Calculated properties

PBE0-D3(BJ)//ωB97X-D3(BJ) predicts that gaseous SiHFBr (name: bromofluorosilyl radical) (remark: not checked against measurements) has a vertical ionization potential of 9.14 eV, a vertical first electron affinity of 1.29 eV, an adiabatic electron affinity (AEA) of 2.09 eV and an anion VDE of 2.76 eV.
ωB97M-V//ωB97X-D3(BJ) gives gaseous ZrF3(OH) (name: trifluoro(hydroxo)zirconium) (remark: not checked against measurements) a vertical ionization potential of 12.89 eV, an adiabatic ionization energy (AIE) of 11.79 eV, an adiabatic electron affinity (AEA) of 0.19 eV and an anion VDE of 1.41 eV.
CCSD(T)//ωB97X-D3(BJ) gives gaseous GeMe(OH)3 (name: trihydroxy(methyl)germane) (remark: not checked against measurements) a vertical ionization potential of 11.17 eV and an adiabatic ionization energy (AIE) of 10.26 eV.
r²SCAN-D4//ωB97X-D3(BJ) gives gaseous Mo(CO)4(OH2) (name: aquatetracarbonylmolybdenum) (remark: not checked against measurements) a vertical ionization potential of 7.87 eV, an adiabatic ionization energy (AIE) of 7.65 eV, a vertical first electron affinity of 0.95 eV, an adiabatic electron affinity (AEA) of 1.36 eV and an anion VDE of 1.68 eV.